Calculations on CeSi5 [Immm] with DFT (r2SCAN) yield a formation energy of -0.18 eV/atom. With r²SCAN+rVV10, we obtain for Cs₂F₆PbSr [I4/m] a formation energy of -3.22 eV/atom. Calculations on HfNCl (hafnium nitride chloride) [R-3m] with HSE06+D3 yield a formation energy of -2.07 eV/atom. With DFT (PBEsol), we obtain for Ca₂Cl₆Pb [P-31m] a formation energy of -2.02 eV/atom.